Simulation summary

compound, symmetry, system, method, result
(001) TiW2 surface, #69, 20.0 Å thick film, EAM (force field), γ_surf 2.82 J m⁻²
cristobalite-type BAsO4, I-4, "neutral O vacancy, 30-atom cell", DFT-PBEsol, calculated widest gap in the density of states around EF 3.084 eV; calculated HOMO-LUMO gap 3.084 eV
Y2AlGaO6, R-3, -, DFT-PBEsol, formation energy -3.11 eV atom⁻¹
(010) CoPtNi surface, #44, 3.6 Å thick film, vdW-DF-cx, WF 4.84 eV